DFT results

Within harmonic transition-state theory on RPBE//rev-vdW-DF2, the reaction Ru(EtCp)(dmpd)* → Ru(CH3C(CH)CHC(CH2)CH3)(EtCp)* + H* on Ru(10-15) precovered with 5.9 CO per nm² (1.69 nm² cell, dmpd: 2,4-dimethylpentadienyl) (remark: the barrier may be too high, as the path starts above the reactants' lowest state; any barrier to entering the layer is left out; may be too fast, as any rise to the separated fragments isn't counted) is found to have a log10(reaction probability per collision from the gas) at 300 °C, site blocking by the layer ignored of -13.3. An O atom (bonded to 3 In at 2.03 to 2.16 Å) in non-crystalline In-Ga oxide of metal composition In:Ga = 3:1 (defect-free, melt-quenched sample 6) was studied in r2SCAN with semicore states (remark: such values missed their lab check; a learned potential made the glass), where its NQCC C_Q for ¹⁷O equals 5.86 MHz. Within harmonic transition-state theory on r2SCAN+rVV10//rev-vdW-DF2, the β-Mo₂N(001) surface reaction Mo(NH₂)Cl₅(ad) + H(ad) → Mo(NH₂)Cl₄(ad) + HCl(ad) (Mo/N termination) (remark: the same calculation in rev-vdW-DF2 missed its lab check on barriers; may include the slab's own magnetism; a much lower path may exist; only an estimate, as no saddle converged) is found to have a base-10 logarithm of the per-site forward rate constant in s⁻¹ at 200 °C and unit coverages of -4.2, a base-10 logarithm of the per-site forward rate constant in s⁻¹ at 300 °C and unit coverages of -1.3, a base-10 logarithm of the per-site forward rate constant in s⁻¹ at 400 °C and unit coverages of 0.8 and a log10(k_rev/s⁻¹) at 300 °C, per site at unit coverages of -10.3. The ligand transfer F* + Si(CH3)4 → CH3* + SiF(CH3)3, which hands CH3 to a top Ga atom (originally bonded to 5 F) on glassy GaF₃ (A = 1.39 nm² per surface cell) was studied in rev-vdW-DF2//r2SCAN+rVV10 (remark: r2SCAN+rVV10 missed its lab check on barriers; one site of one small amorphous model; the product has a lower form), where its overall energy barrier, desorption included (largest energy rise from any state to any later state) equals 1.08 eV. Within r2SCAN+rVV10, a surface Ge atom (bonded to 3 Ge, and to W of the adsorbate; 0.2 Å below the adsorbate-free surface's top heavy atom) beside reacted W(CO)6 (split into C5O5W (on Ge) and CO (on Ge)) on unpassivated germanium (100) in the p(2×2) tilted-dimer structure (adsorbed at a surface density of 0.78 × 10¹⁴ per cm²) (remark: other products may be lower) is found to have a minimum bond distance r_min(Ge–Ge) of 2.48 Å, a maximum Ge–Ge bond length of 2.58 Å and a Ge–W(ads) bond length of 2.64 Å. Within rev-vdW-DF2, the band of the bend of NH bonded to two Hf and Si (mixed with the Si-N stretch of NH bonded to two Hf and Si; rock of CH3 bonded to Si; the lower in wavenumber of 2 such; 2 modes per cell) at the reacting site after the step N-H* + SiMe3(NMe2) → N-SiMe3* + HNMe2 on aminated monoclinic HfO₂(001) with 3.8 bridging NH₂ and 3.8 bridging OH per square nanometre (A_cell = 1.1 nm²) (remark: not checked against measurements; the product may have lower forms) is found to have an integrated IR absorption intensity per cell, polarised along the surface normal of 20 km/mol. The reaction O-As(OEt)2* + Sb(SiMe3)3 → O-As(OEt)(Sb(SiMe3)2)* + SiMe3(OEt) (ligand swap with a co-reactant; following O-H* + As(OEt)3 → O-As(OEt)2* + EtOH; the grafted As is bonded to one O of the surface) on low-cristobalite SiO₂(101) with 4.9 single silanol groups per square nanometre (lateral cell area of 1.63 nm²) was studied in r2SCAN+rVV10 (remark: not checked against measurements), where its energy barrier measured from the adsorbed state equals 1.60 eV, its apparent barrier referenced to separated reactants equals 0.78 eV, its reverse activation energy from the adsorbed products equals 2.02 eV and its overall activation energy, largest rise from any state to a later one, with desorption included equals 1.60 eV. Ge-N scission by OH⁻ at an oxidized Ge nitride surface (aqueous, cluster model GeF₃-NH₂) (explicit solvation by 3 further H2O, 1 mol dm⁻³ etchant, by an associative mechanism) was studied in ωB97M-V/SMD//B3LYP-D4 (remark: this method missed its lab check; in ωB97M-V/SMD it lies below a neighboring minimum, so is no barrier from that side), where its G(TS2) − ΣG(isolated reactants) for the Ge–O bond-forming step at 25 °C equals -70.2 kJ mol⁻¹. Within r2SCAN on r2SCAN+rVV10 geometries, a C atom (bonded to 4 C; one of 2 alike) of intact adsorbed 2,2,6,6-tetramethyl-3,5-heptanedione (enol) on clean Cu(111) (adsorbed at a surface density of 0.67 × 10¹⁴ per cm²) is found to have a Q_Bader of C (ground state) of 0.09 e, a Q_Bader of C (final state, incl. core-hole charge) of -0.99 e, an adsorbate's uptake of Bader electrons in response to core ionisation (overstates the charge transfer) of 0.43 and a highest minus lowest initial-state C 1s core-level shift (CLS) among like atoms of 0.17 eV. O on N's site next to a vacancy of N in wurtzite GaN [P63mc] (charge +1, spin 1/2, about Cs symmetry, nucleus: Ga with 3 N at 1.94 to 1.97 Å, 3.12 Å from the atom with the most spin, mean of 2 alike) was studied in r2SCAN on HSE06 geometries, where its ⁶⁹Ga quadrupole coupling constant equals 34.2 MHz and its spin density integrated over the atom's Voronoi cell equals 0.147 electrons. Be migration by the vacancy mechanism in zinc-blende InP [F-43m] (path: the lowest for long-range travel, on In's site, paired with a vacancy of In, charge -4) was studied in DFT (r2SCAN) (remark: the pair may not be bound; this method missed its lab check), where its energy barrier to migration with the cell volume changed hydrostatically by -1.5% equals 2.134 eV, its energy barrier to migration with the cell volume changed hydrostatically by +1.5% equals 2.021 eV, its activation energy for migration in the most favorable orientation, (001) biaxial strain of -2% equals 2.048 eV and its migration energy at -1% strain under uniaxial stress along [110], most favorable orientation equals 2.049 eV. The etch step (*Si)CH3 + *Si-H → *Si-*Si + CH4(g) (CH4 leaving, with a neighbour's H; once the site has reacted with 2 H2) on 4H-SiC(0001̄):H (1 H per top C) (0.98 nm² slab model) was studied in r2SCAN+rVV10 (remark: this method missed its lab check on barriers; may include the relief of strain in an etched pit; on the hexagonally stacked one of this polytype's two terraces; other bonds change too), where its reverse activation energy relative to the adsorbed products equals 2.32 eV. One NH3 molecule in TiSi₂O₆ glass (at one cell's bottleneck, in a ring of 3 Ti, 3 Si and 6 O atoms, centred 1.84 Å from the nearest atom of the undisturbed glass, closest contact H to O 2.00 Å) was studied in r2SCAN on r2SCAN+rVV10 geometries (remark: not checked against measurements; a learned potential made the glass), where its activation energy of permeability (peak of the lowest-barrier path across the glass, gas-phase reference) equals 0.56 eV and its diffusion barrier (highest point on the lowest-barrier path through the glass, relative to the lowest-energy site) equals 1.39 eV. Within DFT (r2SCAN), Al diffusion along the coincidence interface of Cu(111) with Al-terminated α-Al2O3(0001) (13:4 supercell match, relative rotation 13.9°, with the strain (-4.2% and -4.2%) applied to Al₂O₃) (remark: this method missed its lab check; an idealized interface; the cell's two interfaces act on each other across the thin layer) is found to have a ΔE for moving the solute from its most stable bulk Cu site to the segregation site (negative = downhill) of -2.08 eV. An In atom (neighbours O at 2.15, 2.15, 2.18, 2.25 and 2.39 Å; H at 1.84 Å; nearest metal Zn at 3.22 Å; 1.84 Å from the defect) at interstitial H (charge -1; as H on metal; nearest metals In at 1.8 Å, Ga at 1.9 Å, Ga at 2.7 Å, Ga at 3.2 Å and In at 3.2 Å) in amorphous In-Ga-Zn oxide (In:Ga:Zn = 2:1:1) was studied in LAK ΔSCF on r2SCAN geometries (remark: not checked against measurements; a learned potential made the glass; the structure isn't a minimum in HSE06; usually not the lowest form at this charge; includes a lasting rearrangement of the glass; without the cell's charged background, about 0.2 eV higher per unit of positive charge), where its In 3d chemical shift in binding energy, referenced to the average of all In sites in the defect-free film equals 0.01 eV. Within hybrid DFT (HSE06), Ni on Ti's site in tetragonal SrTiO3 [I4/mcm] (net spin 0 μB at charge 0 and 1 μB at charge -1) (remark: one charge is never the lowest (negative U); depends on the cell's size; may include a distortion of the host itself; such values missed their lab check) is found to have an E_rel (q = 0, from the q = -1 geometry) of 1.13 eV, a Huang–Rhys factor S for relaxation in charge state 0 from the geometry of charge state -1 of 25, an effective mode energy in charge state 0, one-dimensional 0/-1 configuration coordinate of 39 meV, an E_rel (q = -1, from the q = 0 geometry) of 1.26 eV, a Huang–Rhys factor S for relaxation in charge state -1 from the geometry of charge state 0 of 25 and an effective mode energy in charge state -1, one-dimensional 0/-1 configuration coordinate of 44 meV.